Computed values

DFT-r2SCAN gives AuYOSe in No. 67 an E_f of -2.1 eV/atom. r2SCAN+rVV10 gives Pb2NiO3F in P4/nmm an E_f of -1.4 eV/atom. DFT-r2SCAN predicts that Cu₂MgGeTe₄ in No. 38 has an E_f of -0.3 eV/atom. DFT-PBEsol gives MnHgSSe in No. 8 an E_f of -0.2 eV/atom. DFT-HSE06 gives LiAlSe2 in I-42d an E_f of -1.2 eV/atom. r2SCAN+D3(BJ) gives NbMo3Se7Te in P3m1 an E_f of -0.7 eV/atom. DFT (LDA) gives intermetallic Sc₄Ag₂HgAl in No. 166 (remark: doubtful: it includes the strain energy of another functional's geometry) an E_f of -0.4 eV/atom. DFT-PBEsol gives intermetallic Ni₂CuAl₅ in No. 3 an E_f of -0.3 eV/atom. r2SCAN+rVV10 predicts that Y₄Hf₃Ti₃O₁₈ (yttrium hafnium titanium oxide) in No. 8 (remark: doubtful: it includes the strain energy of another functional's geometry) has an E_f of -3.7 eV/atom. DFT-PBEsol gives intermetallic Rh₆PdCu in No. 12 (C2/m order with 83% unlike pairs) an E_f of 0.1 eV/atom. r2SCAN+D3(BJ) gives C₁₀H₈Br₂Cl₂Sb₂Pt in No. 2 an E_f of 0.0 eV/atom. MS2 gives Ti₂GeSiO₈ in No. 82 (remark: doubtful: it includes the strain energy of another functional's geometry) an E_f of -2.7 eV/atom.